Calculated properties

Calculations on Al<sub>3</sub>C<sub>3</sub>Sc [P6<sub>3</sub>/mmc] ((0001)-plane biaxial strain: +2.25%, cell clamped out of plane) with PET-OMAD-S (machine-learned potential) yield an energy relative to the unstrained cell of 15.99 meV/atom and a mean in-plane stress, positive in tension of 9.316 GPa. With PET-OMat-S (machine-learned potential), we obtain for C<sub>3</sub>GeSi<sub>4</sub> [Amm2] (uniaxial strain ∥ [001]: +2%) an energy relative to the unstrained cell of 3.493 meV/atom and a uniaxial stress, positive in tension of 4.353 GPa. With PET-OMat-S (machine-learned potential), we obtain for O<sub>9</sub>TeW<sub>2</sub> [Cmmm] (under +4.5% shear between [100] and [001]) an energy relative to the unstrained cell of 5.812 meV/atom and a shear stress of 2.686 GPa. With DFT-PBEsol, we obtain for MgS<sub>2</sub> [R-3m] (under +1.5% shear between [0001] and [1-100]) an energy relative to the unstrained cell of 0.351 meV/atom and a shear stress of 0.365 GPa. With PET-OMAD-S (machine-learned potential), we obtain for wurtzite CdS [P6<sub>3</sub>mc] (uniaxial strain ∥ [0001]: -1.2%) an energy relative to the unstrained cell of 0.709 meV/atom and a uniaxial stress, positive in tension of -0.762 GPa. With DFT-PBEsol, we obtain for rock-salt SrTe ((111)-plane biaxial strain: -3.6%, cell clamped out of plane) an energy relative to the unstrained cell of 25.62 meV/atom and a mean in-plane stress, positive in tension of -3.411 GPa. With PET-OMAD-S (machine-learned potential), we obtain for GeSi<sub>2</sub>Sn [P3m1] (uniaxial strain ∥ [11-20]: +1.5%) an energy relative to the unstrained cell of 1.477 meV/atom and a uniaxial stress, positive in tension of 1.321 GPa. With PET-MAD-S 1.6 (machine-learned potential), we obtain for Ba<sub>3</sub>O<sub>9</sub>Ti<sub>2</sub>Zr [Cmm2] ((100)-plane biaxial strain: +1.6%, cell clamped out of plane) an energy relative to the unstrained cell of 6.402 meV/atom and a mean in-plane stress, positive in tension of 4.569 GPa. Calculations on YAlSe3 [R32] (-2% biaxial strain in the (0001) plane) with MACE-MPA-0 (machine-learned potential) yield an energy relative to the unstrained cell of 6.639 meV/atom and a mean in-plane stress, positive in tension of -2.201 GPa. Calculations on an isolated sheet of GaSe (strained +2.25% along both in-plane axes) with SCAN yield an energy relative to the unstrained cell of 11.17 meV/atom and a mean in-plane stress, positive in tension of 2.048 N/m. With GFN1-xTB (tight binding), we obtain for CN<sub>5</sub>Ti<sub>6</sub> [P2/m] (under +3.38% shear between [010] and [100]) an energy relative to the unstrained cell of 3.697 meV/atom and a shear stress of 3.725 GPa. With PET-OMat-S (machine-learned potential), we obtain for CN<sub>3</sub>Ti<sub>4</sub> [C2/m] ((001) in-plane biaxial strain of +2.4%) an energy relative to the unstrained cell of 18.08 meV/atom and a mean in-plane stress, positive in tension of 11.90 GPa. Calculations on α-Ga<sub>4</sub>GeO<sub>8</sub> ((010)-plane biaxial strain: +2%, cell clamped out of plane) with GFN1-xTB (tight binding) yield an energy relative to the unstrained cell of 6.037 meV/atom and a mean in-plane stress, positive in tension of 3.896 GPa. Calculations on Ni<sub>5</sub>Pt [P2/m] (uniaxial strain ∥ [010]: +0.75%) with MACE-MPA-0 (machine-learned potential) yield an energy relative to the unstrained cell of 0.510 meV/atom and a uniaxial stress, positive in tension of 1.805 GPa. Calculations on Mo<sub>2</sub>Nb<sub>2</sub>SSe<sub>5</sub> [Pm] ((001) in-plane biaxial strain of +2.4%) with DFT-PBE yield an energy relative to the unstrained cell of 5.970 meV/atom and a mean in-plane stress, positive in tension of 1.820 GPa. With PET-MAD-S 1.6 (machine-learned potential), we obtain for Al<sub>4</sub>As<sub>3</sub>Sb [Pmm2] ((100) in-plane biaxial strain of -1.6%) an energy relative to the unstrained cell of 5.111 meV/atom and a mean in-plane stress, positive in tension of -2.139 GPa. With GFN1-xTB (tight binding), we obtain for Ge<sub>3</sub>Si<sub>8</sub>Sn [P3m1] (uniaxial strain ∥ [0001]: -2%) an energy relative to the unstrained cell of 3.557 meV/atom and a uniaxial stress, positive in tension of -2.464 GPa. Calculations on Al3P2As [P3m1] (+1.5% uniaxial strain along [0001]) with DFT-PBEsol yield an energy relative to the unstrained cell of 2.014 meV/atom and a uniaxial stress, positive in tension of 2.071 GPa. Calculations on Cu4ICl3 [P-43m] (-1% biaxial strain in the (111) plane) with MACE-MPA-0 (machine-learned potential) yield an energy relative to the unstrained cell of 0.836 meV/atom and a mean in-plane stress, positive in tension of -0.600 GPa. With DFT-PBE, we obtain for Ba6GeN2Te [P-6m2] (+0.5% biaxial strain in the (0001) plane) an energy relative to the unstrained cell of 0.289 meV/atom and a mean in-plane stress, positive in tension of 0.302 GPa. With MACE-MPA-0 (machine-learned potential), we obtain for Nb<sub>2</sub>O<sub>8</sub>ScY [P2] ((001) in-plane biaxial strain of +1.5%) an energy relative to the unstrained cell of 3.927 meV/atom and a mean in-plane stress, positive in tension of 3.263 GPa. Calculations on SSeZn<sub>2</sub> [P3m1] ((0001) in-plane biaxial strain of +0.75%) with PET-MAD-S 1.6 (machine-learned potential) yield an energy relative to the unstrained cell of 0.996 meV/atom and a mean in-plane stress, positive in tension of 0.996 GPa. Calculations on cristobalite-like AsBO<sub>4</sub> (uniaxial strain ∥ [110]: +1%) with PET-OMAD-S+D3(BJ) (machine-learned potential) yield an energy relative to the unstrained cell of 0.344 meV/atom and a uniaxial stress, positive in tension of 0.919 GPa. With MACE-MPA-0 (machine-learned potential), we obtain for an isolated sheet of CaH<sub>2</sub>O<sub>2</sub> (strained +1.5% along both in-plane axes) an energy relative to the unstrained cell of 1.796 meV/atom and a mean in-plane stress, positive in tension of 0.828 N/m. Calculations on YFe5 [P6/mmm] (-1% biaxial strain in the (0001) plane) with SevenNet-0 (machine-learned potential) yield an energy relative to the unstrained cell of 1.486 meV/atom and a mean in-plane stress, positive in tension of -1.624 GPa. With WC, we obtain for ScInN2 [R-3m] (+1.2% biaxial strain in the (0001) plane) an energy relative to the unstrained cell of 4.556 meV/atom and a mean in-plane stress, positive in tension of 4.963 GPa. With PET-OMAD-S (machine-learned potential), we obtain for an isolated sheet of GaSbSe<sub>3</sub> (strained +2% along both in-plane axes) an energy relative to the unstrained cell of 6.409 meV/atom and a mean in-plane stress, positive in tension of 2.399 N/m. With DFT-r2SCAN, we obtain for a sheet of C (-1% uniaxial strain in its plane, at right angles to a shortest lattice vector) (remark: doubtful: the k-mesh, or the interpolation on it, may be too coarse) an energy relative to the unstrained cell of 2.933 meV/atom and a uniaxial stress, positive in tension of -3.404 N/m. With MACE-MPA-0 (machine-learned potential), we obtain for Hf<sub>3</sub>N<sub>2</sub> [R3m] ((0001) in-plane biaxial strain of +1.5%) an energy relative to the unstrained cell of 8.084 meV/atom and a mean in-plane stress, positive in tension of 6.077 GPa. With DFT-PBEsol, we obtain for Ba<sub>2</sub>O<sub>6</sub>PbSn [P4/mmm] (uniaxial strain ∥ [110]: -1%) an energy relative to the unstrained cell of 1.184 meV/atom and a uniaxial stress, positive in tension of -2.349 GPa. Calculations on Sn3SiO8 [R-3] (-0.5% biaxial strain in the (0001) plane) with MACE-MPA-0 (machine-learned potential) yield an energy relative to the unstrained cell of 0.866 meV/atom and a mean in-plane stress, positive in tension of -2.712 GPa. With MACE-MPA-0 (machine-learned potential), we obtain for CoCuAl2 [P4/mmm] (+3% uniaxial strain along [001]) an energy relative to the unstrained cell of 2.778 meV/atom and a uniaxial stress, positive in tension of 2.276 GPa.